Computed values

wurtzite GaN in P63mc, Mn on Ga's site next to S on N's site, charge +1, spin 2, about Cs symmetry, nucleus: Mn with 3 N at 1.90 to 1.97 Å and 1 S at 2.34 Å, part of the defect and with the most spin by DD-PBE0 on HSE06 geometries (remark: not checked against measurements) → ⁵⁵Mn quadrupole coupling constant C_Q -32.4 MHz